Crystal; Method; Remark; 0 K thermochemical threshold energy [eV]
the gas-phase dissociative electron attachment e⁻ + ICl3 → ICl2⁻ + Cl; ωB97M-V//ωB97X-D3(BJ); not checked against measurements; -2.90
gas-phase dissociative ionization e⁻ + MoMeF5 → MoF5 + CH3⁺ + 2 e⁻; B2GP-PLYP-D3(BJ)//ωB97X-D3(BJ); not checked against measurements; 10.83
electron-attachment-induced CO loss from gas-phase SnH2(CO) giving SnH2⁻; PBE0-D3(BJ)//ωB97X-D3(BJ); not checked against measurements; -0.69
appearance of F⁺ from gaseous SnFBr3 under electron impact (co-products: SnBr3 + 2 e⁻); ωB97M-V//ωB97X-D3(BJ); not checked against measurements; 21.97